At the GGA-PBEsol level, an Er substitutional on Cr (ErCr) in C40 CrSi2 in P6_222 (1 out of 9) (remark: doubtful) shows a net spin magnetic moment per cell of 2.192 μB and a largest local spin magnetic moment μ_spin of 2.620 μB.
At the optPBE-vdW level, the (100) face of WCo3 in I4/mmm (film thickness 8.9 Å) (remark: doubtful: it includes the strain energy of another functional's geometry) shows a surface energy σ of 3.19 J/m^2.